| Formula | Symmetry | Case | Functional | Result | experiment |
|---|---|---|---|---|---|
| α-SnS | Pnma | - | r2SCAN+rVV10 | shear modulus G 22 GPa; modulus of elasticity 54 GPa | shear modulus = 14.5 GPa (ultrasonic pulse echo), Young's modulus = 39.6 GPa (ultrasonic pulse echo) |
| bytízite (Cu3SbSe3) | - | (100) face | DFT-r2SCAN | surface energy 0.23 J/m² | - |